At the RPBE//r2SCAN+rVV10 level, the reaction SiH3CH3(g) → SiH3* + CH3* (dissociative adsorption) at two neighbouring rebonded atoms at a step's foot (bare Si and bare Si) on otherwise hydrogen-covered silicon (001)-(2×1) surface with SB steps in the rebonded configuration (4.73 nm² supercell) (remark: not checked against measurements) shows an adsorption energy before reaction (negative if bound) of 0.18 eV and a reaction energy (from the separated reactants to the product) of -1.99 eV.

According to rev-vdW-DF2//r2SCAN+rVV10, the etch step (*O)3Si(OH) + HF(g) → (*O)3SiF + H2O(g) (HF replacing OH) on amorphous SiO2 (4.1 OH/nm²) (site with one Si atom initially bonded to four O atoms (1.60, 1.63, 1.64, 1.64 Å), 1.45 nm² surface cell) (remark: not checked against measurements; one patch of a glass that a learned potential made; one site of one small amorphous model; the surface is metastable, as it has a lower form) has an adsorption energy before reaction (negative if bound) of -0.52 eV, a reaction energy (from the separated reactants to the separated products) of -0.23 eV, a reaction energy (from the separated reactants to the separated products, at the best site found) of -0.27 eV, a reaction energy (from the separated reactants to the adsorbed products, before desorption) of -0.44 eV and a desorption energy of the gaseous product of 0.20 eV.